Computed values

Task: estimate the PBE result for Sc4Ir7Sn6 [Im-3m].
Answer: formation energy -0.6 eV per atom

Task: estimate the r2SCAN+U result for iron(III) oxide-hydroxide [Pmn21].
Answer: shear modulus 95 GPa and Young's modulus 237 GPa